Ti(CH2)(CH3)Cp2 adsorbed on N/Ti-terminated TiN(100) / rev-vdW-DF2 / smallest bond length between C of the adsorbate and Ti of the surface: 2.28 Å / longest Ti-C bond length in the adsorbate: 2.43 Å / maximum C–C bond distance in the adsorbate: 1.42 Å